Task: estimate the r2SCAN+rVV10 result for AlHMe2 adsorbed on hydroxylated monoclinic HfO2(-111), with 2.3 terminal OH and 2.3 bridging OH per nm² (coverage 0.76 per nm², intact) (remark: a bond of the surface opens).
Answer: minimum C-Hf distance between adsorbate C and surface Hf 2.60 Å, minimum H-Hf distance between adsorbate H and surface Hf 2.01 Å, minimum Al-O distance between adsorbate Al and surface O 1.86 Å, largest adsorption-induced change in Al-H bond length 0.191 Å, largest adsorption-induced change in Al-C bond length 0.109 Å and largest adsorption-induced change in C-H bond length 0.010 Å